DFT results

formula, symmetry, case, theory, remark, result
"process e⁻ + SiF(OSiH3) → SiF + SiH3O⁻ (dissociative attachment, gas phase)", -, -, B2GP-PLYP-D3(BJ)//ωB97X-D3(BJ), not checked against measurements, reaction threshold energy from thermochemistry at 0 K 2.51 eV
LaPt2Ge2, "P2_1/c, monoclinic", r2SCAN-optimized geometry with lattice parameters b < c < a, PBEsol + Boltzmann transport with a constant mean free path, not checked against measurements, "transverse orbital magnetoresistance ratio averaged over three axes for field times mean free path of 100 T nm 4.5 %; transverse orbital magnetoresistance ratio averaged over three axes for field times mean free path of 1000 T nm 93 %; longitudinal Lorentz-force magnetoresistance Δρ/ρ_0 (three-axis mean, B × mean free path = 100 T nm) 2.3 %; longitudinal Lorentz-force magnetoresistance Δρ/ρ_0 (three-axis mean, B × mean free path = 1000 T nm) 32 %"
reaction Ru(acac)2(CO)* → Ru(acac)(CO)* + acac* on Ru(10-15), -, acac: acetylacetonate, RPBE//rev-vdW-DF2, this method puts whole depositions too far uphill, "reaction energy relative to isolated adsorbed species, without coadsorbate interactions -1.09 eV"
4-atom Sb cluster on the bare GaN(10-10) surface, -, before reaction with the surface, rev-vdW-DF2, the same calculation in r2SCAN+rVV10 missed its lab check, energy of the heaped or upright form less the flat-lying form 0.98 eV
W(110) (clean surface), -, "dicarbonyl(methylcyclopentadienyl)(nitrosyl)molybdenum adsorbed on a full inhibitor layer of butanethiol (bound by BuSH → C4H9* + S* + ½ H2; 2.7 per nm²), A = 1.48 nm² per cell", transition-state theory on rev-vdW-DF2//r2SCAN+rVV10, not checked against measurements; with estimated vibrations, Arrhenius desorption activation energy of the intact molecule at 250 °C 0.58 eV; base-10 logarithm of the rate constant for desorption of the intact molecule in s⁻¹ at 150 °C 11.0; base-10 logarithm of the rate constant for desorption of the intact molecule in s⁻¹ at 250 °C 12.3
"InGaZnO4 (amorphous, quench rate = 270 K/ps)", -, "O atom (bonded to 2 In and 2 Ga; 3.20 Å from the defect) at interstitial H (charge -1; as H on metal; nearest metals In at 1.8 Å, In at 2.8 Å, Zn at 3.1 Å, Ga at 3.1 Å and Zn at 3.3 Å)", HSE06 on r2SCAN geometries, such values missed their lab check; a learned potential made the glass; usually not the lowest form at this charge, ¹⁷O QCC (C_Q) 3.45 MHz
gas-phase reaction La(acac)3 + H2O → La(OH)(acac)2 + Hacac, -, acac: acetylacetonato, ωB97M-V//PBE0-D3(BJ), not checked against measurements, ΔH(298 K) of reaction 83.2 kJ/mol; reaction free energy at 298 K and 1 bar 68 kJ/mol; reaction free energy at 500 K and 1 bar 56 kJ/mol; reaction free energy at 700 K and 1 bar 44 kJ/mol
"V_O defect in amorphous In-Ga-Zn oxide, In/Ga/Zn = 4/2/3", -, "averaged over samples, Fermi level at E_C, chemical potential from ½O2", r²SCAN, a learned potential made the glass; not checked against measurements, ΔE_f(min) + ΔE_m(long-range) for charge state +2 3.10 eV
freestanding (011)-oriented monoclinic ZrO2 (P21/c) thin film with a thickness of 4 cation layers, -, clean slab, HSE06 on r2SCAN+rVV10 geometries, this method missed its lab check; the k-mesh can miss a band edge, ionization energy from the bulk VBM averaged over both surfaces 6.98 eV
amorphous SiO2 of low density, -, "reaction Si-O + HF → Si-F + H-O of one molecule with one Si-O bond, at one 1.62 Å bond picked for a low transition state, with the attacked Si bonded to 4 O, and the leaving O to 2 Si at an angle of 129° to the bond, at the transition state", r2SCAN+rVV10, the glass is a bond-switching model; the attacked bond doesn't fully break, imaginary-mode wavenumber with the rest of the host held rigid 648 cm^-1; interatomic distance from the attacked Si center to the leaving-group O 1.75 angstrom; separation between the Si under attack and the incoming molecule's F 1.87 angstrom; d(F_molecule–H_transferred) 1.19 angstrom; distance between the leaving-group oxygen and the transferring hydrogen 1.18 angstrom
gaseous YFCl2, -, name: dichlorofluoroyttrium, ωB97X-D3(BJ), -, charge on the Y atom from Hirshfeld population analysis (HPA) 0.97 e; charge on the F atom from Hirshfeld population analysis (HPA) -0.35 e; per-atom Cl Hirshfeld charge -0.31 e
rearranged configuration of a-Si3N4 with surface NH2 and NH after HCl adsorption at 0.9 molecules/nm², -, surface area of 1.16 nm² per cell, r2SCAN+rVV10, "a rebuilt layer, which a real surface needn't reach; one patch of a glass that a learned potential made", "mean atoms-in-molecules (AIM) charge by Bader partitioning for added H with N coordination number 1 0.37 e; d(H-N), mean for added H bonded to 1 N 1.014 angstrom"
O diffusion along the coincidence interface of Rh(111) with Al-terminated α-Al2O3(0001), -, "3:1 coincidence cell, rotation angle 30°, Al2O3 strained by -2.2% and -2.2%", PBEsol, the same calculation in r2SCAN missed its lab check; an idealized interface; a lower path may exist; the cell's two interfaces act on each other across the thin layer, activation energy for migration of interstitial O along [-101] 1.25 eV; activation energy for migration of interstitial O along [1-21] 1.25 eV
"Si(100)-(2×1), with one H on each dimer atom", -, "cell's unreacted Si-H bonds (7, held in place) around the step Si-H* + Si(nPr)(OMe)3 → Si-Si(nPr)(OMe)2* + MeOH, 1.2 nm² cell", PBEsol Born charges, "not checked against measurements; the product may have lower forms; rough, from few k-points", "total infrared stretching intensity after the reaction step, polarised perpendicular to the surface 74 km/mol"
C2H2/Mo(321), -, -, rev-vdW-DF2, this method missed its lab check on binding energies, harmonic Gibbs free energy of adsorption at 10 Pa and 200 °C -2.60 eV; harmonic Gibbs free energy of adsorption at 10 Pa and 300 °C -2.34 eV; harmonic Gibbs free energy of adsorption at 10 Pa and 400 °C -2.09 eV
"a-HfO2 surface, F surface density 6.7 nm⁻²", -, "reaction Hf* + 4 F* + 2 CH4(g) → Hf vacancy + HfF2(CH3)2(g) + 2 HF(g) at a top Hf atom (originally bonded to 5 F and 1 O), surface area of 1.19 nm² per cell", ωB97M-V//r2SCAN+rVV10, "r2SCAN+rVV10 missed its lab check on which materials etch; one patch of a glass that a learned potential made; the surface is metastable, as it has a lower form", total reaction energy per atom removed 9.05 eV
In4PbBi3, I4/mcm, r2SCAN structure, PBEsol, "without dispersion, so weakly bound layers or chains may lie too far apart", "product of bulk resistivity and electron mean free path for current along a, with constant mean free path 17.9 ×10⁻¹⁶ Ω m²; (ρ₀λ)_c, constant mean free path 47.9 ×10⁻¹⁶ Ω m²; ρλ (constant λ, from direction-averaged σ) 22.7 ×10⁻¹⁶ Ω m²"
bare α-Al2O3(0001), -, "C atom (in C5H7O2; bonded to 3 H and C; one of 2 alike) of reacted acetylacetone (enol) (split into C5H7O2 (on Al) and H (on O)), coverage 0.73 per nm²", r2SCAN+rVV10, other products may be lower, minimum C–H bond length 1.09 angstrom; max. C-H bond distance 1.10 angstrom; C-C bond distance 1.49 angstrom; vertical position with respect to the top non-H surface atom prior to adsorption 3.0 angstrom
"aluminum adatom on a (112)-oriented, Al/Ru-terminated surface of Os2Al3-structure Ru2Al3", -, "unreconstructed surface, lowest-energy termination", RPBE, not checked against measurements; this ideal face wouldn't be stable in equilibrium; uses lower magnetic states in which it wasn't relaxed, "effective formation energy, measured from the perfectly stoichiometric bulk crystal at 300 °C 0.03 eV"
aqueous [InF2(H2O)4]⁺ ion, -, "octahedral, S = 0", B3LYP-D4/C-PCM with no outer waters, a structure keeps a stray imaginary mode, highest harmonic frequency 3803 cm^-1
B1-phase AlN with Mg occupying 33.3% and V occupying 16.7% of cation sites, -, "stress-free, Al24Mg16V8N48 SQS supercell, one configuration", r2SCAN+rVV10, not checked against measurements, a 4.150 angstrom
the gas-phase reaction [InH2(OH)]2 → 2 InH2(OH), -, -, r2SCAN-D4//PBE0-D3(BJ), not checked against measurements, ΔH_diss(298 K) 203.1 kJ/mol
amorphous form of Ga2O3, -, "Ga atom (bonded to 5 O; 3.48 Å from the defect) at an O vacancy (charge +2; the missing O was bonded to 3 Ga; nearest metals Ga at 2.2 Å, Ga at 2.4 Å, Ga at 2.7 Å, Ga at 3.4 Å and Ga at 3.5 Å)", LAK on r2SCAN geometries, such values missed their lab check; a learned potential made the glass, C_Q (e²qQ/h) of ⁷¹Ga -10.1 MHz
neon–tantalum neutral-atom pair in isolation, -, energetically most favorable electronic state identified, scalar-relativistic r2SCAN, -, highest occupied one-electron energy level at an internuclear separation of 1.2 Å -2.68 eV; highest occupied one-electron energy level at an internuclear separation of 1.3 Å -2.72 eV; highest occupied one-electron energy level at an internuclear separation of 1.4 Å -3.05 eV; highest occupied one-electron energy level at an internuclear separation of 1.5 Å -3.41 eV; highest occupied one-electron energy level at an internuclear separation of 1.6 Å -3.66 eV; highest occupied one-electron energy level at an internuclear separation of 1.8 Å -3.99 eV